{"compound": "Al3As2Sb", "space_group": "#156", "method": "SCAN", "computed E_gap [eV]": 0.81}
{"compound": "PbIrPAs", "space_group": "P3m1", "system": "+2% biaxial strain in the (0001) plane, other dimensions held", "method": "PBEsol", "computed E_gap [eV]": 0.00}
{"compound": "ordered In0.25Ga0.25Al0.5N", "space_group": "#111", "method": "HSE06", "computed E_gap [eV]": 3.15}
{"compound": "orthorhombic ZnSiN2", "space_group": "Pna21", "method": "HSE06@PBE", "computed E_gap [eV]": 4.87}
{"compound": "InNbO4", "space_group": "#115", "method": "GW (G₀W₀@PBE)", "computed E_gap [eV]": 3.17}
{"compound": "AlSnTe2", "space_group": "#123", "method": "LAK", "computed E_gap [eV]": 0.00}
{"compound": "MgCd2S2Se", "space_group": "#156", "method": "GW (G₀W₀@PBE)", "computed E_gap [eV]": 2.32}
{"compound": "TiWO5", "space_group": "#26", "method": "HSEsol", "computed E_gap [eV]": 3.57}
{"compound": "CoNi3Ge2Si2", "space_group": "#6", "system": "biaxially strained by +4.5% in the (001) plane, cell otherwise fixed", "method": "PBEsol", "computed E_gap [eV]": 0.00}
{"compound": "GaBP2", "space_group": "#160", "system": "ε_biax = -1.5% in the (0001) plane", "method": "HSEsol", "computed E_gap [eV]": 0.85}
{"compound": "ZrSiC2", "space_group": "#186", "system": "ε_biax = -2% in the (0001) plane", "method": "PBEsol", "computed E_gap [eV]": 0.69}
{"compound": "ordered Si0.5Ge0.125Sn0.375", "space_group": "#8", "system": "+1% [100] uniaxial strain", "method": "vdW-DF-cx", "computed E_gap [eV]": 0.00}